Calculated properties

ZrSn2Se6 [P-31m], nanosheet, layer count 1
functional: SOGGA
calculated smallest direct gap: 0.583 eV